Simulation summary

Formula; System; Theory; Remark; ¹⁷O quadrupole coupling C_Q (eQV_zz/h) [MHz]
amorphous phase of In-Ga-Zn-O with 1:4:1 cation stoichiometry; "O atom (bonded to 3 Ga; 2.64 Å from the defect) at interstitial H (charge -1; as H on metal; nearest metals Ga at 1.8 Å, In at 1.9 Å, Ga at 2.2 Å, Ga at 3.2 Å and Ga at 3.3 Å)"; LAK on r2SCAN geometries; "such values missed their lab check; a learned potential made the glass; usually not the lowest form at this charge; includes a lasting rearrangement of the glass"; 5.67